Simulation summary

H-terminated Si(100)-(2×1) (one H per dimer atom), gain peak (mostly the symmetric C-H stretch of CH3 bonded to Si) in the infrared difference spectrum (after less before, reacting groups only, field normal to the surface, 20 cm-1 line width) of the step Si-H* + SiMe3(NMe2) → Si-SiMe3* + HNMe2, lateral cell size 1.2 nm² by r²SCAN+rVV10 (remark: not checked against measurements; the product may have lower forms) → height-matched single-line IR intensity gained per simulation cell 5.8 km/mol
α-cristobalite SiO2(101) slab bearing 4.9 single silanols (≡Si-OH) per square nanometer of surface, gain peak (mostly the antisymmetric Si-O stretch of O bonded to two Si) in the infrared difference spectrum (after less before, reacting groups only, field normal to the surface, 20 cm-1 line width) of the step O-H* + SiMe3(NEt2) → O-SiMe2(NEt2)* + CH4, lateral cell size 1.6 nm² by r²SCAN+rVV10 (remark: not checked against measurements; the product may have lower forms) → height-matched single-line IR intensity gained per simulation cell 300 km/mol